DFT results

SiH(NMe2)3 adsorbed on Si(100)-(2×1), with one OH and one H on each dimer, and every OH on the same side of the row (intact molecule, surface coverage 0.85 nm^-2) was studied in ωB97M-V//r²SCAN+rVV10 (remark: not checked against measurements), where its adsorption energy (negative if bound) equals -0.83 eV.

H2O on a-Al2O3 with 7.2 F per nm² (intact molecule, surface coverage 0.90 nm^-2) was studied in r²SCAN+rVV10 (remark: not checked against measurements; one small patch, and a learned potential made the glass; the surface is metastable, as it has a lower form; a bond of the surface opens), where its adsorption energy (negative if bound) equals -1.39 eV.